Calculations on a freestanding (101)-oriented tetragonal ZrO2 (P42/nmc) thin film with a thickness of 5 cation layers (H2O adsorbed on both surfaces at 6 per 45 Å² each, indexed to lattice parameters 3.6, 3.6 and 5.2 Å) with LDA on r²SCAN+rVV10 geometries (remark: not checked against measurements; some molecules are loosely bound and turn easily; sensitive to the arrangement of H) yield an abs(E_vac(top face) − E_vac(bottom face)) of 0.01 eV.